{"formula": "HfZrO4", "sg": "Pc", "case": "W on Hf's site next to Y on Hf's site, polar orthorhombic phase, Hf and Zr in alternate (001) planes, charge 0, spin 1/2, about C1 symmetry, nucleus: Zr with 7 O at 2.03 to 2.27 Å, 3.49 Å from the atom with the most spin", "xc": "PBEsol on HSE06 geometries", "remark": "hardly checked against measurements for such a metal; the isotropic part lacks core polarization", "⁹¹Zr dipolar hyperfine term T (A∥ = a_iso + 2T) [MHz]": 0.33}
{"formula": "m-zirconium dioxide", "case": "Mn at the Zr position (Mn_Zr), charge +1, spin 2, about C1 symmetry, nucleus: Zr with 7 O at 2.04 to 2.28 Å, 3.14 Å from the atom with the most spin", "xc": "PBEsol on HSE06 geometries", "remark": "hardly checked against measurements for such a metal; the isotropic part lacks core polarization", "⁹¹Zr dipolar hyperfine term T (A∥ = a_iso + 2T) [MHz]": -0.59}
{"formula": "zircon-type ZrSiO4", "case": "O vacancy next to Al at the Si position (V_O–Al_Si), charge 0, spin 1/2, about Cs symmetry, nucleus: Zr with 8 O at 2.12 to 2.28 Å, 3.63 Å from the atom with the most spin", "xc": "DD-PBE0 on HSE06 geometries", "remark": "the isotropic part lacks core polarization", "⁹¹Zr dipolar hyperfine term T (A∥ = a_iso + 2T) [MHz]": -1.58}